Simulation summary

At the r2SCAN level, In_Si in HfPdSi (space group #62) (1 out of 8) shows a substitution energy E_sub of 2.15 eV.
According to SevenNet-0 (machine-learned potential), As_Se (next to 3 Mo) in TiMo3Se6Te2 (space group #44) (1 out of 12) (remark: doubtful: it includes the strain energy of another functional's geometry) has a substitution energy E_sub of 0.92 eV.
At the PBEsol level, Mn_Ag (next to 3 Ag and 5 Te) in Ag2Te2Se (space group #2) (1 out of 12) shows a substitution energy E_sub of 0.39 eV.
At the SevenNet-0 (machine-learned potential) level, Co_Cu in MgPd2Cu (space group #12) (1 out of 8) shows a substitution energy E_sub of 0.83 eV.